According to r2SCAN+rVV10, Ti<sub>2</sub>TcOs(311) (Fm-3m, #225) has a surface energy γ of 3.47 J/m^2. At the r²SCAN level, W<sub>24</sub>Mo<sub>7</sub>Sb(211) (Fm-3m, #225) shows a surface energy γ of 3.42 J/m^2. According to r2SCAN+rVV10, L21 YbAu<sub>2</sub>In(111) has a surface energy γ of 1.22 J/m^2. At the r²SCAN level, La<sub>2</sub>Au<sub>17</sub>(01-12) (R-3m, #166) shows a surface energy γ of 0.88 J/m^2.